First-principles data

formula, space group, case, lab value, theory, calculated band gap [eV]
beta-Sn₃N₄, -, -, "Sn3N4 (γ, spinel, Fd-3m): band gap 1.55 eV", CAM-B3LYP, 4.45
Pt₇ZnCu, P312, -, -, WC, 0.00
LaScNi₂Sn₂, P3̄m1, "(101̄0) facet, 15.3 Å film", -, HSE06, 0.00
Au₆Ag₂Ge, Cmmm, -, -, r2SCAN, 0.00